Crystal & Symmetry & Theory & ΔH$_{f}$ [eV per atom] \\
\hline
Cs3Rb3Cl2Br4 & C2 & GGA-PBEsol & -1.92 \\
NbSn$_{2}$S$_{2}$Se$_{4}$ & P3m1 & rVV10 & -0.49 \\